Computed values

Crystal	Symmetry	Functional	Remark	Result
kesterite Cu2ZnGeS4	I-4	r2SCAN with HSE06 band edges	-	p type limit above valence band 0.22 eV; n type limit below conduction band 0.90 eV
monoclinic Ca5SrS6	#12	r2SCAN with HSE06 band edges	-	p type limit above valence band -0.39 eV; n type limit below conduction band -1.25 eV
fergusonite lanthanum orthoniobate	-	r2SCAN with HSE06 band edges	-	p type limit above valence band 1.16 eV
defect chalcopyrite zinc aluminum telluride	-	r2SCAN+rVV10 with HSE06 band edges	-	p type limit above valence band 0.50 eV; n type limit below conduction band 0.59 eV
TlCd(NO2)3	R3	r2SCAN with HSE06 band edges	-	p type limit above valence band 0.97 eV; n type limit below conduction band 1.66 eV
cubic GaPtTa	#216	r2SCAN with HSE06 band edges	-	p type limit above valence band 0.02 eV; n type limit below conduction band -0.04 eV
tetradymite (Bi2Te2S)	#166	r2SCAN+rVV10 with HSE06 band edges	-	p type limit above valence band -0.01 eV; n type limit below conduction band -0.25 eV
rhombohedral Mg2BrCl3	#166	r2SCAN+rVV10 with HSE06 band edges	-	p type limit above valence band 0.81 eV; n type limit below conduction band 0.89 eV
monoclinic HgCu2SiTe3Se	#8	r2SCAN+rVV10 with HSE06 band edges	-	p type limit above valence band -0.20 eV; n type limit below conduction band 0.27 eV
příbramite (copper antimony diselenide)	-	r2SCAN+rVV10 with HSE06 band edges	-	p type limit above valence band -0.23 eV; n type limit below conduction band 0.51 eV
rhombohedral silver(I) nitrate	#161	r2SCAN with HSE06 band edges	only lower bounds	p type limit above valence band 0.22 eV; n type limit below conduction band 1.54 eV